Calculations on a normal Si–Si bond plus one extra F atom near the interface of SiO2 with strain-relaxed Si0.5Ge0.5(001) (0.7 Å deep in Si0.5Ge0.5, measured from interface 2) with DFT-HSE06 (remark: one site in one model; not checked against measurements) yield a F binding energy (positive if bound) relative to interstitial F 8.8 Å into Si0.5Ge0.5, Fermi level at the Si0.5Ge0.5 VBM of 0.85 eV.